Calculated properties

O trapped at a vacancy of Si in NiSi2 (Fm-3m) (O next to 1 Si and 2 Ni) was studied in DFT-r2SCAN (remark: rough, from a coarse k-mesh), where its Ω_rel equals -2.4 Å3.

Cu on Ga's site next to Si on Ga's site in zinc-blende GaAs (F-43m) (in its lowest form at each charge) was studied in DFT-HSE06, where its relaxation volume in charge state 0 equals -8.6 Å3, its minimum dE_f/dε over defect orientations for biaxial tensile strain in the (001) plane, charge state 0 equals 30 meV/%, its biaxial strain coefficient of the defect formation energy ((001) plane, tensile positive), highest value over all orientations, charge state 0 equals 72 meV/%, its dE_f/dε for uniaxial stress ∥ [110] (ε > 0 in tension, q = 0, min. over orientations) equals 1 meV/% and its strain derivative of the defect formation energy for uniaxial stress along [110] (tensile strain positive), charge state 0, maximum over defect orientations equals 70 meV/%.

Within DD-r2SCAN, scandium on the hafnium site paired with magnesium on the hafnium site in monoclinic HfO2 (P2_1/c) (most stable geometry for each charge state) (remark: not checked against measurements) is found to have a relaxation volume in charge state 0 of 1.9 Å3.

Tin on the aluminum site in zinc-blende AlAs (F-43m) (most stable geometry for each charge state) was studied in DFT-HSE06 (remark: not checked against measurements), where its relaxation volume for q = +1, EF at the VBM equals 9.6 Å3, its defect relaxation volume in charge state +1 at EF = E_CBM equals 6.1 Å3, its change in formation energy per unit tensile biaxial strain in the (001) plane for charge state +1 with the Fermi level at the valence band maximum equals -47 meV/% and its first derivative of the defect formation energy with respect to tensile strain, [110] uniaxial stress, q = +1, Fermi level pinned at the top of the valence band equals -23 meV/%.

Within DFT-r2SCAN, I(i) diffusion in IrO2 (P4_2/mnm) (at the highest-energy transition state for diffusion along [001], I coordinated by 6 O and 6 Ir) (remark: rough, from a coarse k-mesh) is found to have an Ω_rel of 15.1 Å3.

O substituting for Se at the I2 intrinsic stacking fault on (0001) in CdSe (P6_3mc) (net charge 0 e) was studied in r2SCAN (VASP), where its relaxation volume far from the fault equals -33.1 Å3.

Within DD-r2SCAN, an oxygen vacancy paired with lanthanum on the zirconium site in HfZrO4 (Pc) (atomically ordered alloy, global-minimum geometry for each charge state q) (remark: not checked against measurements) is found to have a relaxation volume for q = -1, EF at the VBM of 9.4 Å3, a defect relaxation volume in charge state -1 at EF = E_CBM of 7.3 Å3, a change in formation energy per unit tensile biaxial strain in the (001) plane for charge state -1 with the Fermi level at the valence band maximum of -175 meV/% and a first derivative of the defect formation energy with respect to tensile strain, [100] uniaxial stress, q = -1, Fermi level pinned at the top of the valence band of -23 meV/%.

Within DFT-HSE06, silicon on the gallium site paired with cadmium on the gallium site in wurtzite GaN (P6_3mc) (most stable geometry for each charge state) (remark: not checked against measurements) is found to have a relaxation volume in charge state 0 of 2.7 Å3, a rate of change of formation energy with (001) in-plane biaxial tensile strain at charge 0 of -62 meV/%, a dE_f/dε for uniaxial stress ∥ [100] (ε > 0 in tension, q = 0, min. over orientations) of -36 meV/% and a strain derivative of the defect formation energy for uniaxial stress along [100] (tensile strain positive), charge state 0, maximum over defect orientations of -12 meV/%.

As on Ge's site next to N on O's site in rutile GeO2 (P42/mnm) (in its lowest form at each charge) was studied in DD-r2SCAN (remark: not checked against measurements), where its relaxation volume for q = +1, EF at the VBM equals 1.0 Å3 and its defect relaxation volume in charge state +1 at EF = E_CBM equals 9.4 Å3.

Within DFT-r2SCAN, substitutional nitrogen paired with substitutional magnesium in diamond (C) (most stable geometry for each charge state) is found to have a relaxation volume for q = -1, EF at the VBM of 10.3 Å3, a defect relaxation volume in charge state -1 at EF = E_CBM of 9.5 Å3, a change in formation energy per unit tensile biaxial strain in the (001) plane for charge state -1 with the Fermi level at the valence band maximum of -518 meV/%, a strain derivative of the defect formation energy for uniaxial stress along [110] (tensile strain positive), charge state -1, EF at the VBM, minimum over defect orientations of -259 meV/% and a strain coefficient of the formation energy (tension positive) for uniaxial loading along [110] with free lateral relaxation, most positive over orientations, charge -1, Fermi level at EV of -252 meV/%.

Yttrium on the zirconium site paired with titanium on the zirconium site in baddeleyite (ZrO2) (most stable geometry for each charge state) was studied in DD-r2SCAN (remark: the pair may not be bound; not checked against measurements), where its relaxation volume for q = -2, EF at the VBM equals 6.7 Å3 and its defect relaxation volume in charge state -2 at EF = E_CBM equals 6.1 Å3.

Ca on Y's site next to N on O's site in cubic Y2O3 (Ia-3) (in its lowest form at each charge) was studied in DFT-r2SCAN (remark: not checked against measurements), where its relaxation volume for q = +2, EF at the VBM equals 8.4 Å3 and its defect relaxation volume in charge state +2 at EF = E_CBM equals 17.1 Å3.

Within RPBE, a vacancy paired with substitutional silicon in fcc Ni (at the lowest point of the migration energy curve) (remark: a rival form or path lies close; this method missed its lab check) is found to have an Ω_rel of -4.7 Å3.

Within DD-r2SCAN, a vacancy paired with substitutional gallium in diamond-cubic Ge (Fd-3m) (most stable geometry for each charge state) is found to have a relaxation volume in charge state 0 of -11.6 Å3, a minimum dE_f/dε over defect orientations for biaxial tensile strain in the (001) plane, charge state 0 of 50 meV/%, a biaxial strain coefficient of the defect formation energy ((001) plane, tensile positive), highest value over all orientations, charge state 0 of 108 meV/%, a dE_f/dε for uniaxial stress ∥ [110] (ε > 0 in tension, q = 0, min. over orientations) of 12 meV/% and a strain derivative of the defect formation energy for uniaxial stress along [110] (tensile strain positive), charge state 0, maximum over defect orientations of 86 meV/%.

Silicon on the boron site paired with sulfur on the nitrogen site in cubic BN (most stable geometry for each charge state) was studied in DFT-HSE06 (remark: the pair may not be bound; not checked against measurements), where its relaxation volume for q = +1, EF at the VBM equals 16.8 Å3, its defect relaxation volume in charge state +1 at EF = E_CBM equals 17.3 Å3, its change in formation energy per unit tensile biaxial strain in the (001) plane for charge state +1 with the Fermi level at the valence band maximum equals -661 meV/%, its strain derivative of the defect formation energy for uniaxial stress along [110] (tensile strain positive), charge state +1, EF at the VBM, minimum over defect orientations equals -363 meV/% and its strain coefficient of the formation energy (tension positive) for uniaxial loading along [110] with free lateral relaxation, most positive over orientations, charge +1, Fermi level at EV equals -304 meV/%.

Within DFT-PBEsol, interstitial Cl in θ-Al2O3 (C2/m) (in the lowest form on its migration path) (remark: a rival form or path lies close; not checked against measurements) is found to have a relaxation volume for q = +1, EF at the VBM of 16.1 Å3 and a defect relaxation volume in charge state +1 at EF = E_CBM of 23.3 Å3.

Within DFT-r2SCAN, the Hf vacancy at the cation-centered (111) coherent twin boundary in HfN (Fm-3m) is found to have a relaxation volume far from the fault of -2.7 Å3.

Within DFT-r2SCAN, one H atom captured by the W monovacancy in WSi2 (I4/mmm) (nearest neighbors of H: 1 Si) (remark: rough, from a coarse k-mesh) is found to have an Ω_rel of 0.3 Å3.

Within DD-r2SCAN, sulfur on the phosphorus site paired with beryllium on the indium site in cubic InP (F-43m) (most stable geometry for each charge state) is found to have a relaxation volume in charge state 0 of -23.1 Å3, a rate of change of formation energy with (001) in-plane biaxial tensile strain at charge 0 of 93 meV/%, a dE_f/dε for uniaxial stress ∥ [110] (ε > 0 in tension, q = 0, min. over orientations) of 42 meV/% and a strain derivative of the defect formation energy for uniaxial stress along [110] (tensile strain positive), charge state 0, maximum over defect orientations of 50 meV/%.

Within DFT-HSE06, mercury on the gallium site in CuAu-type InGaAs2 (atomically ordered alloy, global-minimum geometry for each charge state q) (remark: not checked against measurements) is found to have a relaxation volume for q = -1, EF at the VBM of 10.3 Å3, a defect relaxation volume in charge state -1 at EF = E_CBM of -6.4 Å3, a change in formation energy per unit tensile biaxial strain in the (001) plane for charge state -1 with the Fermi level at the valence band maximum of -20 meV/% and a uniaxial-stress strain coefficient of the formation energy along [100], indexed in the tetragonal cell, tensile strain positive, q = -1, Fermi energy at the valence-band edge of -10 meV/%.

Within HSEsol, interstitial hydrogen paired with lanthanum on the zirconium site in ZrSiO4 (I4_1/amd) (most stable geometry for each charge state) (remark: not checked against measurements) is found to have a relaxation volume in charge state 0 of 18.2 Å3, a rate of change of formation energy with (001) in-plane biaxial tensile strain at charge 0 of -387 meV/%, a dE_f/dε for uniaxial stress ∥ [100] (ε > 0 in tension, q = 0, min. over orientations) of -218 meV/% and a strain derivative of the defect formation energy for uniaxial stress along [100] (tensile strain positive), charge state 0, maximum over defect orientations of -148 meV/%.

Zinc on the gallium site paired with beryllium on the gallium site in beta-Ga2O3 (C2/m) (most stable geometry for each charge state) was studied in DD-r2SCAN (remark: not checked against measurements), where its relaxation volume in charge state 0 equals 0.7 Å3, its rate of change of formation energy with (001) in-plane biaxial tensile strain at charge 0 equals -39 meV/% and its formation energy change per unit tensile strain under [100] uniaxial stress, defect charge 0 equals -22 meV/%.

Silicon on the aluminum site paired with sulfur on the nitrogen site in 2H-AlN (most stable geometry for each charge state) was studied in DFT-HSE06 (remark: the pair may not be bound; not checked against measurements), where its relaxation volume for q = +2, EF at the VBM equals 9.7 Å3, its defect relaxation volume in charge state +2 at EF = E_CBM equals 23.7 Å3, its change in formation energy per unit tensile biaxial strain in the (001) plane for charge state +2 with the Fermi level at the valence band maximum equals 1 meV/%, its strain derivative of the defect formation energy for uniaxial stress along [100] (tensile strain positive), charge state +2, EF at the VBM, minimum over defect orientations equals -6 meV/% and its strain coefficient of the formation energy (tension positive) for uniaxial loading along [100] with free lateral relaxation, most positive over orientations, charge +2, Fermi level at EV equals 13 meV/%.

A lanthanum vacancy paired with fluorine on the oxygen site in rhombohedral LaAlO3 (R-3c) (most stable geometry for each charge state) was studied in DFT-HSE06 (remark: rough, as the host's stress is far from linear; not checked against measurements), where its relaxation volume for q = -1, EF at the VBM equals -0.3 Å3 and its defect relaxation volume in charge state -1 at EF = E_CBM equals 1.1 Å3.